{"compound": "NbNBr", "system": "sheet", "method": "DFT (LDA)", "density of states within about 0.2 eV of the Fermi energy [states/eV per atom]": 1.320}
{"compound": "GeSb2S4", "system": "sheet, two layers, parallel, S over Sb", "method": "DFT (LDA)", "density of states within about 0.2 eV of the Fermi energy [states/eV per atom]": 0.087, "adhesion energy between the two layers [J m-2]": 0.238}
{"compound": "NbSSe", "system": "freestanding sheet, 2L, θ = 180°, Se atop S", "method": "DFT-PBE", "density of states within about 0.2 eV of the Fermi energy [states/eV per atom]": 0.900}
{"compound": "CuAl2S4", "system": "freestanding sheet", "method": "PBEsol+D3(BJ)", "density of states within about 0.2 eV of the Fermi energy [states/eV per atom]": 0.355}
{"compound": "gallium(III) antimonide (GaSb)", "system": "freestanding sheet, 2L, θ = 180°, Sb atop Ga", "method": "rev-vdW-DF2", "density of states within about 0.2 eV of the Fermi energy [states/eV per atom]": 0.420, "adhesion energy between the two layers [J m-2]": 0.467}
{"compound": "B2CTe", "system": "sheet, two layers, turned 180°, B over Te", "method": "DFT-PBEsol", "density of states within about 0.2 eV of the Fermi energy [states/eV per atom]": 0.232}
{"compound": "vanadium(IV) sulfide (VS2)", "system": "freestanding sheet, parallel bilayer, S-on-V stacking", "method": "PBE+D3(BJ)", "density of states within about 0.2 eV of the Fermi energy [states/eV per atom]": 0.396, "spin polarization around the Fermi energy [%]": -27.37, "largest on-site spin moment [Bohr magnetons]": 0.817, "adhesion energy between the two layers [J m-2]": 0.560}
{"compound": "TiSSe", "system": "sheet, two layers, parallel, Se over Ti", "method": "vdW-DF-cx", "density of states within about 0.2 eV of the Fermi energy [states/eV per atom]": 0.248, "adhesion energy between the two layers [J m-2]": 0.339}
{"compound": "SiTe2", "system": "sheet, two layers, parallel, Te over a deeper Te", "method": "DFT (LDA)", "density of states within about 0.2 eV of the Fermi energy [states/eV per atom]": 0.445}
{"compound": "chromium diselenide (CrSe2)", "system": "freestanding sheet, 2L, θ = 180°, Se atop Cr", "method": "DFT (LDA)", "density of states within about 0.2 eV of the Fermi energy [states/eV per atom]": 0.814, "spin polarization around the Fermi energy [%]": 83.84, "largest on-site spin moment [Bohr magnetons]": 2.302}
{"compound": "VSSe", "system": "sheet, two layers, parallel, Se over V", "method": "DFT (LDA)", "density of states within about 0.2 eV of the Fermi energy [states/eV per atom]": 0.854, "largest on-site spin moment [Bohr magnetons]": 0.001}
{"compound": "PtClBr", "system": "freestanding sheet, parallel bilayer, Br-on-Cl stacking", "method": "PBE+D3(BJ)", "density of states within about 0.2 eV of the Fermi energy [states/eV per atom]": 2.010, "adhesion energy between the two layers [J m-2]": 0.235}
{"compound": "ZrTiBr2", "system": "sheet, two layers, parallel, Br over Ti", "method": "PBE+D3(BJ)", "density of states within about 0.2 eV of the Fermi energy [states/eV per atom]": 0.601, "adhesion energy between the two layers [J m-2]": 0.369}
{"compound": "SnSeTe", "system": "freestanding sheet, 2L, θ = 180°, Te atop Se", "method": "revPBE+D3(BJ)", "density of states within about 0.2 eV of the Fermi energy [states/eV per atom]": 0.371, "adhesion energy between the two layers [J m-2]": 0.344}
{"compound": "indium sesquitelluride (In2Te3)", "system": "freestanding sheet", "method": "DFT (LDA)", "density of states within about 0.2 eV of the Fermi energy [states/eV per atom]": 0.415}
{"compound": "HgGeSe2", "system": "freestanding sheet, double layer, 180° relative rotation, Se facing a hollow of the other layer", "method": "DFT-r2SCAN", "density of states within about 0.2 eV of the Fermi energy [states/eV per atom]": 0.172}